First-principles data

r²SCAN ΔSCF on r²SCAN+rVV10 geometries predicts that a surface Mg atom (bonded to 5 O, and to N of the adsorbate; 0.1 Å above the adsorbate-free surface's top heavy atom; Mg-O 2.07 to 2.22 Å, Mg-adsorbate N 2.18 Å; one of 2 alike) beside intact adsorbed W(NtBu)2(NMe2)2 on clean MgO(100) (at a coverage of 0.57/nm²) (remark: its lab check passed, but had no case like this; its calibration, in a metal, may not carry over) has a Mg 2p3/2 core ionization energy (relative to the vacuum level of the surface with no adsorbate, calibrated using one experimental peak) of 53.31 eV.